{"formula": "Ag1 Al3 Sc4", "sg": "Pmmm", "case": "lanthanum dopant on a scandium site (La_{Sc}) (next to 8 Al), substituted fraction x = 1/16", "xc": "HSE06", "ΔE_sub [eV]": 0.7}
{"formula": "Al2 Ba1 O4", "sg": "P6322", "case": "zirconium dopant on an aluminum site (Zr_{Al}), substituted fraction x = 1/12", "xc": "HSE06", "remark": "doubtful: two programs disagree under PBEsol", "ΔE_sub [eV]": 1.7}
{"formula": "B2 Co5 Si1", "sg": "Fmmm", "case": "iridium dopant on a cobalt site (Ir_{Co}) (3-fold site), substituted fraction x = 1/20", "xc": "PBEsol", "ΔE_sub [eV]": 0.4}
{"formula": "Pt2Co2SiGe", "sg": "P4mm", "case": "Al substituting for Si, 1 in 4", "xc": "rev-vdW-DF2", "remark": "doubtful: it includes the strain energy of another functional's geometry", "ΔE_sub [eV]": 0.5}
{"formula": "B1 Mg3 N3", "sg": "P4/mmm", "case": "gallium dopant on a boron site (Ga_{B}), substituted fraction x = 1/8", "xc": "MACE-MPA-0 (machine-learned potential)", "ΔE_sub [eV]": 3.1}
{"formula": "Al1 Ga2 La4", "sg": "R-3m", "case": "tin dopant on a gallium site (Sn_{Ga}), substituted fraction x = 1/8", "xc": "PBEsol", "ΔE_sub [eV]": -0.4}
{"formula": "NbWAlC", "sg": "P-3m1", "case": "Hg substituting for Al, 1 in 8", "xc": "PBEsol", "ΔE_sub [eV]": 0.9}
{"formula": "Be2 S4 Se3 Zn5", "sg": "R3m", "case": "antimony dopant on a selenium site (Sb_{Se}) (site 1 of 3), substituted fraction x = 1/9", "xc": "r2SCAN+rVV10", "remark": "doubtful: it includes the strain energy of another functional's geometry", "ΔE_sub [eV]": 3.1}
{"formula": "Ru2 Si1", "sg": "Pnma", "case": "nickel dopant on a silicon site (Ni_{Si}), substituted fraction x = 1/8", "xc": "LDA", "remark": "doubtful: it includes the strain energy of another functional's geometry", "ΔE_sub [eV]": 2.1}
{"formula": "Fe1 Mn1 P2 Zr1", "sg": "I-4m2", "case": "scandium dopant on a zirconium site (Sc_{Zr}), substituted fraction x = 1/5", "xc": "r2SCAN+SOC", "ΔE_sub [eV]": -0.3}
{"formula": "Cu2CdSiS4", "sg": "Pmn21", "case": "Zr substituting for Cd, 1 in 4", "xc": "PBEsol", "ΔE_sub [eV]": 0.1}
{"formula": "Cd7 S6 Se1", "sg": "R3m", "case": "arsenic dopant on a sulfur site (As_{S}) (site 2 of 6), substituted fraction x = 1/18", "xc": "PET-OMAD-S (machine-learned potential)", "ΔE_sub [eV]": 2.2}
{"formula": "Co1 Ni6 Ru1 Si8", "sg": "Pm", "case": "aluminum dopant on a silicon site (Al_{Si}) (site 7 of 8), substituted fraction x = 1/16", "xc": "rev-vdW-DF2", "remark": "doubtful: it includes the strain energy of another functional's geometry", "ΔE_sub [eV]": -0.1}
{"formula": "Al1 As1 Se3", "sg": "C2/m", "case": "tellurium dopant on a selenium site (Te_{Se}) (next to 2 Al and 1 As), substituted fraction x = 1/18", "xc": "LDA", "remark": "doubtful: it includes the strain energy of another functional's geometry", "ΔE_sub [eV]": 0.7}
{"formula": "As1 Hf1 Sb1 Zr1", "sg": "P63mc", "case": "niobium dopant on a zirconium site (Nb_{Zr}), substituted fraction x = 1/8", "xc": "r2SCAN", "ΔE_sub [eV]": 1.6}
{"formula": "Sb2 Sn1 Te4", "sg": "R-3m", "case": "gold dopant on an antimony site (Au_{Sb}), substituted fraction x = 1/8", "xc": "HSE06", "remark": "doubtful: it includes the strain energy of another functional's geometry", "ΔE_sub [eV]": 0.9}
{"formula": "4H(b)-TaSe2", "case": "nickel dopant on a tantalum site (Ni_{Ta}) (site 2 of 2), substituted fraction x = 1/12", "xc": "TM", "remark": "doubtful: it includes the strain energy of another functional's geometry", "ΔE_sub [eV]": 3.0}
{"formula": "HfZrNb2N4", "sg": "P-6m2", "case": "C substituting for N (next to 3 Nb and 3 Zr), 1 in 16", "xc": "r2SCAN+SOC", "remark": "doubtful: it includes the strain energy of another functional's geometry", "ΔE_sub [eV]": 1.4}
{"formula": "sulvanite-type Cu3TaTe4", "case": "selenium dopant on a tellurium site (Se_{Te}), substituted fraction x = 1/16", "xc": "PBEsol", "ΔE_sub [eV]": -0.5}
{"formula": "Al2 Nb1 Ru3", "sg": "P4/mmm", "case": "zinc dopant on an aluminum site (Zn_{Al}), substituted fraction x = 1/8", "xc": "r2SCAN+D3(BJ)", "remark": "doubtful", "ΔE_sub [eV]": 1.6}
{"formula": "C3 Cu2 S3", "sg": "P-1", "case": "antimony dopant on a carbon site (Sb_{C}) (site 1 of 3), substituted fraction x = 1/12", "xc": "LDA", "remark": "doubtful: it includes the strain energy of another functional's geometry", "ΔE_sub [eV]": 2.9}
{"formula": "Hf1 Pt1 Rh1 Zn1", "sg": "I-4m2", "case": "gallium dopant on a platinum site (Ga_{Pt}), substituted fraction x = 1/8", "xc": "PBEsol", "ΔE_sub [eV]": 1.9}
{"formula": "Mo1 N4 Ta2 W1", "sg": "P3m1", "case": "oxygen dopant on a nitrogen site (O_{N}) (next to 6 Ta), substituted fraction x = 1/16", "xc": "r2SCAN", "ΔE_sub [eV]": -1.1}
{"formula": "Mg1 P3 Rh4 Y2", "sg": "C222", "case": "lutetium dopant on an yttrium site (Lu_{Y}), substituted fraction x = 1/6", "xc": "r2SCAN+SOC", "remark": "doubtful: it includes the strain energy of another functional's geometry", "ΔE_sub [eV]": 0.3}